Computed values

Calculations on the reaction O-H* + GaMe3 → O-GaMe2* + CH4 (GaMe3 = trimethylgallium) on a-Al2O3 with an OH site density of 7.2 sites/nm² (1.11 nm² cell) with ωB97M-V//r²SCAN+rVV10 (remark: not checked against measurements; one patch of a glass that a learned potential made; the slab has a lower form) yield an energy change of reaction from isolated reactants to adsorbed products of -2.52 eV, a net reaction energy with reactants and products at infinite separation of -2.32 eV and a reaction energy for desorption of the gaseous product of 0.20 eV.

Calculations on the etch step (*Si)SiF3 + F(g) → *Si• + SiF4(g) (F• breaking the last Si-Si back bond; once the site has reacted with 2 HF) on Si(111), with one H on each top Si atom (1.15 nm² cell) with HSE06-D3(BJ)//r²SCAN+rVV10 (remark: not checked against measurements; its electronic state is in doubt) yield a ΔE_rxn (separated reactants → adsorbed products, before desorption) of -4.61 eV and a desorption energy of the gaseous reaction product of 0.23 eV.

Calculations on splitting of chemisorbed CH3CH2CH2 into adsorbed CH3CH2CH and a hydrogen adatom on Al-terminated RuAl(100) with r²SCAN+rVV10//rev-vdW-DF2 (remark: not checked against measurements) yield an energy of reaction with all species adsorbed separately of 1.06 eV.

Calculations on CH2NH* → CH2* + NH* on Hf/N-terminated HfN(100) with optB88-vdW//rev-vdW-DF2 (remark: not checked against measurements; the program warned about an electronic state) yield an energy of reaction with all species adsorbed separately of 0.39 eV.

With r²SCAN+rVV10, we obtain for the reaction OH* + Hacac → acac* + H2O (Hacac = acetylacetone (enol)) on a-SiO2 with an OH site density of 4.1 sites/nm² (1.45 nm² cell) (remark: not checked against measurements; one patch of a glass that a learned potential made; the slab has a lower form) an energy change of reaction from isolated reactants to adsorbed products of -0.11 eV, a net reaction energy with reactants and products at infinite separation of 0.42 eV and a reaction energy for desorption of the gaseous product of 0.53 eV.

Calculations on loss of one O atom from adsorbed WO2Cl to the surface, forming WOCl* and O*, on Si-terminated WSi2(112) in the tetragonal phase with RPBE//rev-vdW-DF2 (remark: this method puts whole depositions too far uphill; the surface itself rearranges) yield an energy of reaction with all species adsorbed separately of 0.09 eV.

With RPBE//rev-vdW-DF2, we obtain for *CH3CHCH2 → *CH2CHCH2 + *H over Ir(211) (remark: not checked against measurements) an energy of reaction with all species adsorbed separately of -0.71 eV.

With r²SCAN+rVV10//rev-vdW-DF2, we obtain for the reaction CH3CH2CHC* → CH3CHCHC* + H* on Si-terminated ZrSi2(021) (axes c < a < b) (remark: not checked against measurements) an energy of reaction with all species adsorbed separately of -0.46 eV.

Calculations on cyclo[C(C(C)(CH2))CH(O)CHC(C)CHCH]_ad → cyclo[C(C(C)(CH2))CH(O)CC(C)CHCH]_ad + H_ad on the (0001) surface of Ru with rev-vdW-DF2 (remark: not checked against measurements) yield an energy of reaction with all species adsorbed separately of 0.87 eV.

Calculations on splitting of chemisorbed SiFCH3 into adsorbed SiCH3 and a fluorine adatom on Si-terminated NbSi2(10-12) with rev-vdW-DF2 (remark: not checked against measurements) yield an energy of reaction with all species adsorbed separately of -0.42 eV.

Calculations on the reaction MoO2(NH3)* → MoO2* + NH3* on Mo/N-terminated β-Mo2N(001) with RPBE//rev-vdW-DF2 (remark: this method puts whole depositions too far uphill; the program warned about an electronic state) yield an energy of reaction with all species adsorbed separately of -0.01 eV.

With r²SCAN+rVV10//rev-vdW-DF2, we obtain for the MoCl5 + SiCl3 → MoCl4 + SiCl4 reaction with all species adsorbed on Si-terminated Mo3Si(110) (remark: this method puts whole depositions too far uphill) an energy of reaction with all species adsorbed separately of 0.82 eV.

With optB88-vdW//rev-vdW-DF2, we obtain for the reaction Ir(CH3C(O)CHC(CH2)O)* → Ir* + CH3C(O)CHC(CH2)O* on Al/Ir-terminated IrAl(110) (remark: this method puts whole depositions too far uphill) an energy of reaction with all species adsorbed separately of 0.04 eV.

Calculations on CH3* dissociation to CH2* + H* over Si-terminated HfSi(210) (lattice constants b < c < a) with r²SCAN+rVV10//rev-vdW-DF2 (remark: not checked against measurements) yield an energy of reaction with all species adsorbed separately of -0.17 eV.

With rev-vdW-DF2, we obtain for *SiH2F → *SiH2 + *F over Mo(111) (remark: not checked against measurements) an energy of reaction with all species adsorbed separately of -0.15 eV.

Calculations on the reaction CH3CH2OH* + Br* → CH3CH2O* + HBr* on W(110) with r²SCAN+rVV10//rev-vdW-DF2 (remark: not checked against measurements) yield an energy of reaction with all species adsorbed separately of 1.08 eV.

Calculations on the reaction TiI* → Ti* + I* on Si-terminated C54-TiSi2(111) with r²SCAN+rVV10//rev-vdW-DF2 (remark: this method puts whole depositions too far uphill) yield an energy of reaction with all species adsorbed separately of 0.83 eV.

Calculations on decomposition of adsorbed HCOOH to adsorbed HCO and adsorbed OH on the Co(0001) surface with r²SCAN+rVV10//rev-vdW-DF2 (remark: not checked against measurements) yield an energy of reaction with all species adsorbed separately of -0.60 eV.

Calculations on the reaction MoOF4 → MoOF3* + F* on monoclinic ZrO2(-111), hydroxylated (4.5 bridging OH per nm²) (1.33 nm² cell) with r²SCAN+rVV10 (remark: not checked against measurements) yield an energy change of reaction from isolated reactants to adsorbed products of -1.77 eV.

With rev-vdW-DF2, we obtain for the reaction of adsorbed AlI with adsorbed H to form adsorbed Al and adsorbed HI on Al-terminated Al3Ti(110) (remark: this method puts whole depositions too far uphill) an energy of reaction with all species adsorbed separately of 1.58 eV.

Calculations on the reaction of adsorbed NiCl with adsorbed H to give adsorbed Ni and adsorbed HCl on Al/Ni-terminated NiAl(110) with RPBE//rev-vdW-DF2 (remark: this method puts whole depositions too far uphill) yield an energy of reaction with all species adsorbed separately of 1.26 eV.

Calculations on the reaction O-[C4H12NSi]* + MoCl5 → O-MoCl4* + [C4H12NSi]Cl at a full inhibitor layer of bis(dimethylamino)dimethylsilane (bound by SiMe2(NMe2)2 + H* → SiC4H12N* + C2H7N; 1.7 per nm²) on a-HfO2 with an OH site density of 6.7 sites/nm² (1.19 nm² cell) with rev-vdW-DF2//r²SCAN+rVV10 (remark: not checked against measurements; one patch of a glass that a learned potential made; other bonds change too) yield an energy change of reaction from isolated reactants to adsorbed products of -1.00 eV and a net reaction energy with reactants and products at infinite separation of -0.35 eV.

Calculations on the reaction CH2C(O)CCHCHC* + O* → CHC(O)CCHCHC* + OH* on Rh(211) with optB88-vdW//rev-vdW-DF2 (remark: not checked against measurements) yield an energy of reaction with all species adsorbed separately of -0.01 eV.

With RPBE//rev-vdW-DF2, we obtain for the reaction SiCl3F* → SiCl3* + F* on Ni/Si-terminated NiSi(111) (remark: not checked against measurements) an energy of reaction with all species adsorbed separately of -1.09 eV.

Calculations on the reaction N(CH3)2* → CH3NCH2* + H* on Ru/Si-terminated CsCl-type RuSi(110) with r²SCAN+rVV10//rev-vdW-DF2 (remark: not checked against measurements) yield an energy of reaction with all species adsorbed separately of 0.13 eV.

Calculations on the reaction O-H* + HfCl4 → O-HfCl3* + HCl at a full inhibitor layer of (dimethylamino)trimethylsilane (bound by SiMe3(NMe2) + H* → SiC3H9* + C2H7N; 2.7 per nm²), less one molecule per cell, on amorphous WO3 with 4.1 OH per nm² (a model of tungsten's native oxide) (1.46 nm² cell) with optB88-vdW//r²SCAN+rVV10 (remark: not checked against measurements; one patch of a glass that a learned potential made) yield a net reaction energy with reactants and products at infinite separation of 0.12 eV.

Calculations on the reaction MoCl5 → MoCl4* + Cl* at a full inhibitor layer of 3-hexyne (bound by hexyne + H* → C6H11*; 2.7 per nm²) on amorphous MoO3 with 4.1 OH per nm² (a model of molybdenum's native oxide) (1.46 nm² cell) with optB88-vdW//r²SCAN+rVV10 (remark: not checked against measurements; a product has no bond to the surface, and might desorb; a surface atom is drawn up, over an unknown barrier; may be too low, as electrons probably enter the slab's coarsely sampled conduction band; one patch of a glass that a learned potential made) yield an energy change of reaction from isolated reactants to adsorbed products of -1.83 eV.

With r²SCAN+rVV10//rev-vdW-DF2, we obtain for the reaction Co(EtCp)2* + H* → Co(EtCp)* + EtCpH* on Si-terminated CoSi2(111) (EtCpH: 1-ethylcyclopentadiene) (remark: this method puts whole depositions too far uphill) an energy of reaction with all species adsorbed separately of -1.51 eV.

Calculations on the reaction MoCl5 → MoCl4* + Cl* at a full inhibitor layer of acetylacetone (enol) (bound by Hacac → C5H7O2* + ½ H2; 2.7 per nm²), less one molecule per cell, on clean Cu(111) (1.48 nm² cell) with r²SCAN+rVV10 (remark: not checked against measurements) yield an energy change of reaction from isolated reactants to adsorbed products of -4.26 eV.

Calculations on the reaction [C4H9S]* + Ru(EtCp)2 → EtCp* + [C4H9S]Ru(EtCp) (Ru(EtCp)2 = bis(ethylcyclopentadienyl)ruthenium) at a full inhibitor layer of butanethiol (bound by BuSH + OH* → C4H9S* + H2O; 3.1 per nm²) on a-Ta2O5 with an OH site density of 4.7 sites/nm² (1.27 nm² cell) with HSE06-D3(BJ)//r²SCAN+rVV10 (remark: not checked against measurements; one patch of a glass that a learned potential made; the separated products may be too high; the slab has a lower form) yield a net reaction energy with reactants and products at infinite separation of 1.69 eV.

Calculations on the reaction H* + H* → H2(g) (recombinative desorption) at the two atoms of one dimer (Ga-H and P-H) on otherwise clean GaP(001)-2×4 with mixed dimers (2.36 nm² cell) with r²SCAN+rVV10 (remark: not checked against measurements; the surface rearranged as it relaxed) yield a reaction energy ΔEr to the isolated products of 0.58 eV, a ΔE_rxn (adsorbed products, before desorption) of 0.51 eV and an energy cost of desorbing the gaseous product from the surface of 0.06 eV.

With RPBE//rev-vdW-DF2, we obtain for *CH3CH → *CH3C + *H over Pt(111) (remark: not checked against measurements) an energy of reaction with all species adsorbed separately of -0.77 eV.